crystal; space group; system; theory; remark; result
isolated Al_ad on Ir(111) (biaxial tension, ε = 3%); -; -; RPBE; the same calculation in r2SCAN+rVV10 missed its lab check on metal adatoms; E_ads (vs. isolated atom, negative = bound) -4.278 eV
amorphous InGaO_x (In/Ga = 2/1); -; "O atom (bonded to 3 In and 1 Ga; 3.63 Å from the defect) at an O vacancy with one H 2.8 Å away (charge -1; as H on metal; the missing O was bonded to 2 In and 2 Ga; the metals nearest to the vacant site are In at 1.8 Å, Ga at 1.9 Å, In at 2.2 Å, Ga at 2.5 Å and Ga at 3.6 Å)"; DFT-r2SCAN; "such values missed their lab check; a learned potential made the glass; metals trap two of the electrons, and in HSE06 such forms are almost never as stable as charge +1; includes a lasting rearrangement of the glass; the sign means little, as η is near 1"; "oxygen-17 quadrupolar coupling C_Q -3.67 MHz; asymmetry parameter η of the electric field gradient tensor 0.93"
amorphous In-Ga-Zn oxide (In:Ga:Zn = 1:2:1); -; "O atom (bonded to 1 In and 2 Ga; to 1 In, 2 Ga and 1 Zn without the defect; 2.59 Å from the defect) at an O vacancy holding two H (charge +2; as one H on metal and a hydroxyl; the missing O was bonded to 2 In, 1 Ga and 1 Zn; nearest metals Zn at 2.0 Å, In at 2.2 Å, In at 2.3 Å, Ga at 2.5 Å and In at 3.4 Å)"; LAK on r2SCAN geometries; "such values missed their lab check; a learned potential made the glass"; oxygen-17 quadrupolar coupling C_Q 4.35 MHz
a-ZnSnO3; -; reaction Sn-O + HF → Sn-F + H-O of one molecule with one Sn-O bond, local geometry of one site picked for a low-energy final state: 2.03 Å bond from the attacked Sn (5 O ligands) to the leaving O (bound to 3 Sn, angles to the bond 114° and 144°); r2SCAN on r2SCAN+rVV10 geometries; "the same calculation in r2SCAN+rVV10 missed its lab check on reaction energies; a learned potential made the glass; other bonds change too; the search is unsure in glasses with a metal; the molecule splits at another bond first; the attacked bond doesn't fully break"; net reaction energy E_rxn (reference: molecule in vacuum and empty glass matrix, negative values favorable) -0.83 eV
Al(CH3)2Cl on Al/Rh-terminated RhAl(110) with 3.0 preadsorbed CH2CHCH2 per nm²; -; A = 1.01 nm²; optB88-vdW//rev-vdW-DF2; the same calculation in rev-vdW-DF2 missed its lab check on clean surfaces; "Ead (negative = bound) -1.52 eV; adsorption energy penalty vs. the clean surface (positive = weaker binding) 0.04 eV"
ordered Hf0.5Zr0.5O2; Pc; W(Hf)–Si(Hf) complex, polar orthorhombic phase, Hf and Zr in alternate (001) planes, charge 0, spin 1, about C1 symmetry, nucleus: Zr with 7 O at 2.11 to 2.30 Å, 3.36 Å from the atom with the most spin; DFT-HSE06; not checked against measurements; "quadrupole interaction constant eQV_zz/h for zirconium-91 -41.0 MHz; ηQ 0.83"
(2×2) reconstruction of clean InAs(111)B; -; reaction Al(CH3)3(g) → Al(CH3)2* + CH3* (dissociative adsorption) at two atoms of one trimer (bare As and bare As), surface supercell of 1.92 nm²; r2SCAN+rVV10; this method missed its lab check on barriers; "Ea (relative to the adsorbed state) 1.32 eV; transition state energy with respect to the isolated reactants 0.62 eV; overall energy barrier (largest rise from any state to a later one) 1.32 eV"
the gas-phase ligand exchange RhCl3 + Al(N(CH3)2)3 → Rh(N(CH3)2)Cl2 + Al(N(CH3)2)2Cl; -; -; ωB97X-D3(BJ); -; "separation between the Al and N atoms of the second reactant's reacting bond 1.78 angstrom; Mayer bond order (MBO) of the reactive Al–N bond in the second reactant 1.11; Al Hirshfeld charge (reactant 2) 0.58 e"
4H-SiC; P63mc; Ga(Si)–Be(Si) complex, most stable configuration of each charge state; DD-r2SCAN; "the spin is unsure; not checked against measurements"; "(0/−) CTL above the VBM 0.47 eV; pressure coefficient of the (0/-1) transition level relative to the valence band maximum 3 meV/GPa; pressure coefficient of EC − ε(0/-1) 0 meV/GPa"
OH-terminated m-HfO2(-111) (terminal OH: 2.3 nm⁻², bridging OH: 2.3 nm⁻²); -; "Ni atom (in C3NiO3; bonded to 3 C, and to O of the surface) of the adsorbed product of the step Ni(CO)4 → Ni(CO)3* + CO, areal coverage of 0.76 per square nanometer"; HSE06 ΔSCF on r2SCAN+rVV10 geometries; "not checked against measurements; the product may have lower forms; less sure for a transition metal in a compound"; nickel 2p3/2 core-electron binding energy shift (ΔCEBE) from Ni bonded to 4 C in gaseous Ni(CO)4 -1.95 eV
Al1 N1; -; S(N)–O(N) complex, charge +1, spin 1/2, about C1 symmetry, nucleus: Al with 4 N at 1.87 to 1.89 Å, 5.01 Å from the atom with the most spin; DD-PBE0 on HSE06 geometries; this charge is never the stable one; "²⁷Al CQ 1.58 MHz; net unpaired spin inside the atomic Voronoi polyhedron 0.011 electrons"
CHNH2_ads → CNH2_ads + H_ads on aluminum-terminated NiAl(100); -; -; harmonic transition-state theory on r2SCAN+rVV10//rev-vdW-DF2; the same calculation in rev-vdW-DF2 missed its lab check on barriers; "log10(kf/s⁻¹) at 200 °C -0.2; log10(kf/s⁻¹) at 300 °C 2.3; log10(kf/s⁻¹) at 400 °C 4.1; common logarithm of the rate constant of the back reaction in s⁻¹ per site, at 300 °C and unit coverages 5.2"
C1 Mo2; Pbcn; Si diffusion by exchange with a vacancy, replacing molybdenum, paired with a molybdenum vacancy, with a < c < b; DFT-r2SCAN; "not checked against measurements; activation energies built on it missed their lab check"; "migration energy along [001] 2.96 eV; upper-bound activation energy for migration in three dimensions 3.02 eV; energy of the highest solute–vacancy exchange transition state above the lowest-energy solute–vacancy pair 2.96 eV"
Si; -; V(Si)–Bi(Si) complex, charge 0, spin 1/2, about Cs symmetry, nucleus: Si with 4 Si at 2.36 Å, 3.84 Å from the atom with the most spin, mean of 2 alike; PBEsol on HSE06 geometries; "the ground state is unsure; may be spin-contaminated"; net unpaired spin inside the atomic Voronoi polyhedron 0.022 electrons
isolated Mn atom adsorbed at the B-type ledge of Os(0001) (triangular microfacet geometry); -; -; transition-state theory on RPBE with r2SCAN+rVV10's prefactor; the same calculation in r2SCAN+rVV10 missed its lab check on barriers; "step-down hop rate per path at 25 °C 15000 s⁻¹; step-down hop rate per path at 100 °C 680000 s⁻¹; step-down hop rate per path at 250 °C 5.3e+07 s⁻¹; step-down hop rate per path at 400 °C 5.9e+08 s⁻¹"
ordered Ga0.25Al0.75P; P-43m; C(i) defect, chemically ordered alloy; DFT-HSE06; "a lower state may be missing; this method missed its lab check"; "(+/0) CTL above the VBM 0.81 eV; (+/0) CTL below the CBM 1.50 eV; (0/−) CTL above the VBM 1.70 eV; (0/−) CTL below the CBM 0.60 eV"
homogeneous gas-phase protolytic reaction between MoI4 and CH3OH producing Mo(CH3O)I3 and HI; -; -; transition-state theory with Eckart tunneling on PBE0-D3(BJ)//ωB97X-D3(BJ); the same calculation in ωB97M-V missed its lab check on rates; "log10 of the bimolecular rate constant in cm³/(molecule·s) at 100 °C (high-pressure limit) -18.0; log10 of the bimolecular rate constant in cm³/(molecule·s) at 200 °C (high-pressure limit) -17.1; log10 of the bimolecular rate constant in cm³/(molecule·s) at 300 °C (high-pressure limit) -16.5; log10 of the bimolecular rate constant in cm³/(molecule·s) at 400 °C (high-pressure limit) -16.0"
Ga2Se3 monolayer in the α-In2Se3 structural family; -; at +1% biaxial strain, in a form with both metals fourfold, on the polar form's lattice; DFT (LDA); not checked against measurements; total energy minus that of the polar structure 79.14 meV per 5-atom cell
an O vacancy with added N near the interface of orthorhombic Hf0.5Zr0.5O2(100) on amorphous Al2O3; -; 0.7 Å into the amorphous Al2O3 from interface 1; TASK; "one site in one model; one charge is only metastable; the glass itself may hold the carrier; the passivant doesn't stay bonded at the defect; the same calculation in HSE06 missed its lab check"; position of the +4/+3 level above the valence-band top of orthorhombic Hf0.5Zr0.5O2 0.42 eV
ferroelectric LiTaO3; R3c; interstitial Cl, with the pure elements as reservoirs; DFT-HSE06; "a lower state may be missing; the guest may have taken a host atom's site; not checked against measurements"; "energy of defect formation with the Fermi level at the gap centre 4.39 eV; most stable charge state with the Fermi level at midgap 1 e"
hydroxylated (101) face of α-cristobalite SiO2 with 4.9 OH nm⁻² present as single silanols; -; "band of the O-H stretch of weakly hydrogen-bonded OH bonded to Si (the lower in wavenumber of 2 such; one mode per cell) at the reacting site after the step O-H* + HfCp2Me2 → O-Hf(C5H5)2Me* + CH4, simulation cell of 1.6 nm²"; r2SCAN+rVV10; "such values missed their lab check in r2SCAN+rVV10; the product may have lower forms"; "harmonic vibrational frequency 3635 1/cm; harmonic frequency with H replaced by D 2648 1/cm"
Ru(0001), with a quarter layer of O in hcp hollows (2×2); -; band of the symmetric C-H stretch of CH3 bonded to In (2 modes per cell) at the reacting site after the step InMe3 → InMe2* + Me*, 1.0 nm² cell; r2SCAN+rVV10; "not checked against measurements; the product may have lower forms"; IIR per cell (E ⊥ surface) 1.3 km/mol
c-BN; -; S(N)–S(N) complex, most stable configuration of each charge state; DD-r2SCAN; "the pair may not be bound; not checked against measurements"; "lowest principal value of the defect elastic dipole, q = +2, Fermi energy at the valence-band maximum (expansion positive) 46.5 eV; P2 (principal elastic dipole components ordered P1 ≤ P2 ≤ P3, positive = expansive), q = +2, EF = E_VBM 48.5 eV; largest principal value of the elastic dipole tensor in charge state +2 with the Fermi level at the VBM (positive for lattice expansion) 49.5 eV"
bare anatase TiO2(101); -; "surface O atom (bonded to 2 Ti, and to Hf of the adsorbate; 0.1 Å above the adsorbate-free surface's top heavy atom; one of 2 alike) beside intact adsorbed HfI4, coverage 0.86 per nm²"; r2SCAN ΔSCF on r2SCAN+rVV10 geometries; its lab check passed, but had no case like this; "BE(O 1s) relative to E_vac of the surface prior to adsorption (single-line experimental calibration) 535.70 eV; O 1s binding energy shift relative to the substrate peak 0.12 eV; O 1s XPS shift due to initial-state effects, measured from the substrate's own peak 0.04 eV; O 1s final-state shift vs. the substrate line 0.08 eV"
Ru2Al3; I4/mmm; randomly placed Ru atoms on Al sites, 12.0 per 100 lattice sites, or 20% of the Al sites, begun with parallel moments; r2SCAN on PBEsol geometries; "a cell changed shape, which a film might not allow; this functional tends to overestimate metals' moments"; density of states at the Fermi level 0.43 states/(eV atom)
zinc-blende Si0.5Ge0.5; -; Au(Si) defect, an ordered alloy, charge 0, spin 1/2, about Cs symmetry, nucleus: Si with 4 Ge at 2.39 to 2.40 Å, 4.64 Å from the atom with the most spin, mean of 2 alike; DFT-HSE06; "not the lowest state that a search found; the ground state is unsure; sensitive to the k-mesh"; "net unpaired spin inside the atomic Voronoi polyhedron 0.026 electrons; s-orbital spin population in the atom's PAW sphere 0.002 electrons; atomic p spin population ρp (PAW sphere) 0.009 electrons; d-orbital spin population in the atom's PAW sphere 0.001 electrons"
amorphous 3:1:2 indium-gallium-zinc oxide; -; "In atom (bonded to 5 O; 3.07 Å from the defect) at an O vacancy holding one H (charge -1; as H on metal; the missing O was bonded to 1 In and 3 Zn; nearest metals Zn at 1.7 Å, Zn at 1.9 Å, In at 2.0 Å, Zn at 2.1 Å and Zn at 3.3 Å)"; DFT-r2SCAN; "such values missed their lab check, which had only other elements; a learned potential made the glass; it may ionize in a larger cell; metals trap two of the electrons, and in HSE06 such forms are almost never as stable as charge +1"; "quadrupole coupling constant C_Q of ¹¹⁵In 152 MHz; asymmetry parameter η of the electric field gradient tensor 0.67"
gaseous LaCl3(NH3); -; name: amminetrichlorolanthanum; binary-encounter-Bethe (BEB) theory on G0W0 levels//ωB97X-D3(BJ); not checked against measurements; "rate coefficient for ionization by electron impact (Maxwell–Boltzmann distribution, k_BT_e = 2 eV) 5.4e-16 m³/s; rate coefficient for ionization by electron impact (Maxwell–Boltzmann distribution, k_BT_e = 3 eV) 4.7e-15 m³/s; rate coefficient for ionization by electron impact (Maxwell–Boltzmann distribution, k_BT_e = 5 eV) 3e-14 m³/s; rate coefficient for ionization by electron impact (Maxwell–Boltzmann distribution, k_BT_e = 10 eV) 1.5e-13 m³/s"
Ir1 O2; P42/mnm; Sn in solid solution, rich limits from the elemental reference phases or the onset of spontaneous vacancy formation, neglecting secondary compound phases; optB86b-vdW on r2SCAN geometries; "the same calculation in r2SCAN missed its lab check; this route is in doubt"; "Ir-rich equilibrium activation enthalpy of diffusion via V_Ir, with its most stable site as the zero of energy 7.62 eV; equilibrium activation energy Q for diffusion via Ir vacancies in the O-rich limit, measured from its lowest-energy site 4.78 eV"
a 4-atom Al cluster on TiN(111), with a full layer of NH in the places of the next N; -; unreacted with the surface; r2SCAN+rVV10; "this method missed its lab check; rests on an intact structure that is metastable against reacting with the surface; an idealized termination"; energy change on going from the flat-lying to the heaped or upright form -0.63 eV
Au atom occupying an Ti site in amorphous Ti47N33O20; -; average over sites; RPBE on r2SCAN geometries; "not checked against measurements; a learned potential made the glass; some hops don't start from their lowest state; only 2 sites gave a value; sites were chosen for an easy hop of the host's atom"; migration energy for exchange with a neighbouring Ti vacancy 1.03 eV
MgO; Fm-3m; Sc on Mg's site next to a vacancy of O, charge 0, spin 1/2, about C2v symmetry, nucleus: Mg with 5 O at 2.07 to 2.13 Å, 2.94 Å from the atom with the most spin, mean of 2 alike; PBEsol on HSE06 geometries; -; "e²qQ/h for ²⁵Mg -0.82 MHz; net unpaired spin inside the atomic Voronoi polyhedron 0.015 electrons"